Simulation summary

Compound  System  Functional  Remark  Energy of the +1/0 transition level relative to the valence-band edge of Si<sub>0.75</sub>Ge<sub>0.25</sub> [eV]  Conduction band minimum of Si<sub>0.75</sub>Ge<sub>0.25</sub> minus the (+1/0) charge transition level [eV]  (+1/0) charge transition level above the VBM of amorphous SiO<sub>2</sub> [eV]  Trap depth below the conduction band of amorphous SiO<sub>2</sub>, +1/0 transition [eV]
O vacancy near the SiO<sub>2</sub>/Si<sub>0.75</sub>Ge<sub>0.25</sub>(110) interface, with Si<sub>0.75</sub>Ge<sub>0.25</sub> strained to Si  d = 2.6 Å from interface 2 into a-SiO<sub>2</sub>, local coordination 2 × Si  HSE  one site in one model; one charge is only metastable; the carrier is trapped on other atoms nearby; its rebonding leaves an atom further out short of a bond; this method missed its lab check  -1.31  2.20  2.56  4.92